DD-PBE0 on HSE06 geometries predicts that iron at an interstitial site (Fe_i) in α-Al2O3 in R-3c (charge +1, spin 3/2, about Ci symmetry, nucleus: Al with 6 O at 1.84 to 1.98 Å, 3.69 Å from the atom with the most spin, mean of 2 alike) has a quadrupole coupling constant C_Q(²⁷Al) of -2.72 MHz and a spin density integrated over the atom's Voronoi cell of 0.001 electrons.
PBEsol on HSE06 geometries predicts that N on Al's site in wurtzite AlN in P63mc (charge -2, spin 1, about Cs symmetry, nucleus: Al with 4 N at 1.86 to 1.93 Å, 2.41 Å from the atom with the most spin, mean of 2 alike) has a quadrupole coupling constant C_Q(²⁷Al) of 8.54 MHz and a spin density integrated over the atom's Voronoi cell of 0.037 electrons.